Simulation summary

[r²SCAN] La3AsS2 (space group Immm, orthorhombic): phonon-limited resistivity at 300 K along the best direction in r2SCAN, with any correction for spin-orbit coupling = 17.37 μΩ cm
[r²SCAN] DyNi4P2 (space group P42/mnm, tetragonal): phonon-limited resistivity at 300 K along the best direction in r2SCAN, with any correction for spin-orbit coupling = 36.88 μΩ cm
[r²SCAN] ε-TiO: phonon-limited resistivity at 300 K along the best direction in r2SCAN, with any correction for spin-orbit coupling = 23.80 μΩ cm
[r²SCAN] Mg2RuGe (space group P63/mmc, hexagonal): phonon-limited resistivity at 300 K along the best direction in r2SCAN, with any correction for spin-orbit coupling = 30.97 μΩ cm
[r²SCAN] NaSc2S3 (space group P-3m1, trigonal), spin-orbit: if heavy: phonon-limited resistivity at 300 K along the best direction in r2SCAN, with any correction for spin-orbit coupling = 39.83 μΩ cm, ratio of the highest to the lowest resistivity by direction in r2SCAN, with any correction for spin-orbit coupling = 13.82, phonon-limited resistivity at 77 K by Ziman's formula in r2SCAN, with any correction for spin-orbit coupling = 7.23 μΩ cm, rise of the phonon-limited resistivity with temperature at 300 K = 0.376 % per K, Drude lifetime of the electrons at 300 K in r2SCAN, with any correction for spin-orbit coupling = 8.7 fs, plasma energy in r2SCAN, with any correction for spin-orbit coupling = 3.11 eV
[r²SCAN] Y4ZrN5 (space group I4/m, tetragonal): phonon-limited resistivity at 300 K along the best direction in r2SCAN, with any correction for spin-orbit coupling = 22.27 μΩ cm
[r²SCAN] Nb3Ni (space group Pm-3n, cubic): phonon-limited resistivity at 300 K along the best direction in r2SCAN, with any correction for spin-orbit coupling = 98.24 μΩ cm
[r²SCAN] Sc3GaN (space group Pm-3m, cubic): phonon-limited resistivity at 300 K along the best direction in r2SCAN, with any correction for spin-orbit coupling = 22.03 μΩ cm
[r²SCAN] NbRu6Al5 (space group Immm, orthorhombic): phonon-limited resistivity at 300 K along the best direction in r2SCAN, with any correction for spin-orbit coupling = 16.56 μΩ cm
[r²SCAN] V6Mo (space group R-3): phonon-limited resistivity at 300 K along the best direction in r2SCAN, with any correction for spin-orbit coupling = 31.40 μΩ cm
[r²SCAN] HoRu2SiC (space group Cmcm): phonon-limited resistivity at 300 K along the best direction in r2SCAN, with any correction for spin-orbit coupling = 30.20 μΩ cm
[r²SCAN] ordered PdIn0.5Al0.5 (space group P4/mmm, tetragonal): phonon-limited resistivity at 300 K along the best direction in r2SCAN, with any correction for spin-orbit coupling = 8.25 μΩ cm